Calculated properties

ScAlGe (space group Cmcm), (100) facet, slab thickness = 9.8 Å; r2SCAN+rVV10 (remark: doubtful: it includes the strain energy of another functional's geometry); E_surf: 1.48 J m-2
Cs2SnBrI3 (space group Immm), (100) facet, slab thickness = 8.6 Å; PET-OMat-S (machine-learned potential); E_surf: 0.09 J m-2
Ca2AlSi (space group Amm2), (010) facet, slab thickness = 11.1 Å; r2SCAN; E_surf: 0.97 J m-2
Pb2Sn2S3Se (space group P4mm), (110) facet, slab thickness = 5.9 Å; LDA (remark: doubtful: it includes the strain energy of another functional's geometry); E_surf: 0.19 J m-2
Sr2FeAuO6 (space group R-3), (11-20) facet, slab thickness = 8.4 Å; PBEsol (remark: not the ground state); E_surf: 0.56 J m-2
PtNiO2 (space group R-3m), (11-20) surface, 7.1 Å film; PET-OMat-S (machine-learned potential) (remark: not the ground state); E_surf: 1.05 J m-2
Ba2Cu3O5 (space group Cmmm), (100) surface, 7.9 Å film; PBEsol; E_surf: 0.65 J m-2
Ti2NiAs (space group P2_1/m), (010) facet, slab thickness = 5.4 Å; PBEsol; E_surf: 2.13 J m-2
Al2O3 (space group P2_1/c), (010) facet, slab thickness = 12.0 Å; SevenNet-0 (machine-learned potential); E_surf: 1.08 J m-2 [measured: Al2O3 (phase not stated): mean surface energy 0.9 J/m²]
PdCo2Ge2 (space group P4/mbm), (101) facet, slab thickness = 8.8 Å; optB88-vdW (remark: doubtful: it includes the strain energy of another functional's geometry); E_surf: 1.60 J m-2
MgZrPdZn (space group F-43m), (110) facet, slab thickness = 4.6 Å; r2SCAN; E_surf: 1.44 J m-2
CrFeSi (space group F-43m), (110) facet, slab thickness = 5.6 Å; LDA (remark: doubtful: it includes the strain energy of another functional's geometry); E_surf: 3.32 J m-2
Zr5Zn (space group P4/mmm), (110) facet, slab thickness = 8.9 Å; HSE06 (remark: doubtful: it includes the strain energy of another functional's geometry); E_surf: 1.61 J m-2
ZnGaNO (space group Pmc21), (010) surface, 11.2 Å film; SevenNet-0 (machine-learned potential); E_surf: 1.15 J m-2
pyrite-type GeN2, (001) facet, slab thickness = 7.0 Å; HSE06; E_surf: 1.85 J m-2
RhPt2Bi4 (space group C2/m), (001) facet, slab thickness = 12.1 Å; vdW-DF2 (remark: doubtful: it includes the strain energy of another functional's geometry); E_surf: 0.85 J m-2
TiWN (space group I41md), (110) surface, 6.0 Å film; PET-MAD-S 1.6 (machine-learned potential); E_surf: 3.21 J m-2
BaPtAl2 (space group R3m), (11-20) facet, slab thickness = 4.4 Å; SevenNet-0 (machine-learned potential); E_surf: 0.83 J m-2
Sc2Fe3Cu (space group P6_3/mmc), (10-10) facet, slab thickness = 8.3 Å; MACE-MPA-0 (machine-learned potential); E_surf: 1.71 J m-2
Ba2RhNi (space group R3m), (11-20) facet, slab thickness = 6.4 Å; PET-OMat-S (machine-learned potential); E_surf: 0.49 J m-2
Fe5Sn (space group P-3m1), (10-10) facet, slab thickness = 7.1 Å; HSE06 (remark: doubtful: it includes the strain energy of another functional's geometry); E_surf: 1.88 J m-2
B2 VRu, (110) facet, slab thickness = 10.5 Å; PBEsol; E_surf: 2.59 J m-2
HgSe (space group Pmmn), (100) facet, slab thickness = 6.5 Å; PET-OMat-S (machine-learned potential); E_surf: 0.15 J m-2
NiWO4 (space group P2/c), (010) surface, 11.2 Å film; HSE06 (remark: not the ground state); E_surf: 0.92 J m-2